Formula, Symmetry, Case, Functional, Remark, Result, experiment
AsSbSiZn, I212121, -, hybrid DFT (HSE06), -, arithmetic mean of the Voigt and Reuss shear moduli 39.63 GPa; VRH-averaged elastic modulus E 98.59 GPa; ν_VRH 0.244; longitudinal wave speed c_L in a polycrystal 4.883 km s⁻¹; aggregate shear-wave velocity V_S 2.842 km s⁻¹; Debye temperature derived from elastic moduli 323.0 K, -
intermetallic MgHfAl2, P4/mmm, "neutral vacant Al site, 32 atoms per supercell", HSE03, -, density of states N(E) averaged over approximately E_F ± 0.4 eV 0.293 states/eV per atom, -
Hf3Se4Te2, C2/m, "sheet, layer number N = 1", HSE06+D3, -, ionisation energy 5.35 eV, -
copper(II) tetracyanoborate, -, "P replacing N (site 1 of 3) in a sheet, 1 of 8 replaced", optPBE-vdW, -, calculated HOMO-LUMO gap 0.811 eV, -
intermetallic Sr2Ga3 (001), Cmcm, 8.6 Å slab, DFT (PBEsol), -, density of states N(E) averaged over approximately E_F ± 0.2 eV 0.799 states/eV per atom, -
thallium(I) bromide, Cmcm, -, DD-RSH-CAM, -, calculated widest gap in the density of states around E_F 3.049 eV; calculated HOMO-LUMO gap 3.049 eV, "TlBr (cubic, Pm-3m): band gap 2.68 eV (298 K)"
Ga2B5P6Sb, R3m, "neutral Sb-on-Ga antisite (3-fold site), 42-atom cell, from the pure elements", DFT (LDA), doubtful: it includes the strain energy of another functional's geometry, defect formation energy 2.85 eV, -
Engel's salt (KMgH9C2O10), -, "neutral vacant H site (site 1 of 5), 46 atoms per supercell", DFT (PBEsol), -, net spin magnetic moment per cell 1 μB; largest local spin magnetic moment μ_spin 0.220 μB, -